| Crystal | Space group | System | Method | Remark | Energy relative to the Cm order with 46% unlike pairs [meV/atom] |
|---|---|---|---|---|---|
| InGaAl2Sb4 | P1 | P1 order with 58% unlike pairs | r2SCAN+D3(BJ) | doubtful: it includes the strain energy of another functional's geometry | -0.604 |
| AlGaIn2P4 | P1 | Cm ordering, 54% unlike pairs | r2SCAN meta-GGA | doubtful: it includes the strain energy of another functional's geometry | -11.87 |